DFT results

[ωB97M-V/SMD//B3LYP-D4] the intermediate in the aqueous cleavage of the Sn-O bond of Sn(CH3)2(OH)-OSn(OH)2CH3 (a cluster model of a tin-oxo resist) by H3PO4, 3 further explicit waters, etchant at 1 mol/L, a path on which the metal first binds the new group; at this point: with the bond whole and a new group other than water on the metal: bond order (Wiberg) of the Sn–O linkage to the departing fragment = 0.30, intrinsic atomic orbital partial charge on the central tin atom = 1.74 e, leaving-oxygen IAO charge = -0.86 e